- amorphous-phase InGaZnO₄, Zn atom (bonded to 4 O at 1.93 to 2.07 Å), non-defective cell, melt-quench realization 6: HSE06 on r2SCAN geometries (remark: such values missed their lab check; a learned potential made the glass) ⁶⁷Zn quadrupolar coupling constant C_Q 19.7 MHz
- methylated amorphous SiO2 (a model of SiOCH), with 2.8 Si-CH3 and 1.4 OH per nm², 2,2,6,6-tetramethyl-3,5-heptanedione (enol) adsorbed, 1.45 nm² cell: r2SCAN+rVV10 (remark: one patch of a glass that a learned potential made; the slab may have a lower form) minimum interatomic distance between O of the adsorbed molecule and H of the substrate surface 1.66 Å, Bader charge of the adsorbate 0.04 e
- ferroelectric orthorhombic HfO₂, O vacancy adjacent to the Hf vacancy, charge -1, spin 1/2, on the O site with 3 Hf at a mean 2.10 Å, about C1 symmetry, nucleus: Hf with 7 O at 2.06 to 2.25 Å, 3.79 Å from the atom with the most spin: DD-PBE0 on HSE06 geometries (remark: this charge is never the stable one; the electron may be partly the host's own; the isotropic part lacks core polarization) isotropic component of the ¹⁷⁷Hf hyperfine tensor -5.66 MHz, b(¹⁷⁷Hf) in A∥ = a + 2b 1.17 MHz
- SiH₃(ads) on bare α-phase Al₂O₃(0001), undissociated, 0.73 molecules/nm²: r2SCAN+rVV10 (remark: at best metastable, as a reacted form is lower in r2SCAN+rVV10) shortest bond from adsorbate Si to surface O 1.69 Å, maximum change in Si–H bond length upon adsorption 0.021 Å
- Si(100)-(2×1) surface with every surface dimer terminated by one H per atom, etch step (*Ge)2(*GeH)SiH + H2O2(g) → (*Ge)2SiH(OH) + *GeH(OH) (H2O2 breaking the Si-Ge dimer bond; Ge in place of three of the site's Si neighbours), A = 1.18 nm² per surface cell: r2SCAN+rVV10 (remark: not checked against measurements) E(product) − E(separated reactants) -4.64 eV
- Hf(MeCp)2Me(OMe) adsorbed on Ru(0001), with a quarter layer of O in hcp hollows (2×2), coverage 0.57 per nm², intact: r2SCAN+rVV10 (remark: at best metastable, as a reacted form is lower in r2SCAN+rVV10) shortest bond from adsorbate O to surface Ru 2.21 Å, shortest bond from adsorbate Hf to surface O 2.20 Å, shortest bond from adsorbate H to surface Ru 2.02 Å, maximum change in Hf–O bond length upon adsorption 0.304 Å, maximum change in Hf–C bond length upon adsorption 0.120 Å, maximum change in C–H bond length upon adsorption 0.037 Å